Simulation summary

formula; symmetry; functional; lowest zone-center optical phonon frequency (MLIP, imaginary shown as negative) [cm⁻¹]; highest Γ-point phonon frequency without LO-TO splitting (machine-learning potential) [cm⁻¹]; lowest phonon frequency at cell-doubling wavevectors from a machine-learning potential (negative if imaginary) [cm⁻¹]; MLIP minimum phonon frequency ω_min (negative if imaginary, otherwise 0) [cm⁻¹]; MLIP maximum phonon frequency [cm⁻¹]; average phonon frequency from a machine-learning interatomic potential [cm⁻¹]
NiTcSi2; Ibam; PET-MAD, harmonic, on a structure that the potential relaxed and DFT didn't; 63; 433; 36; 0; 455; 256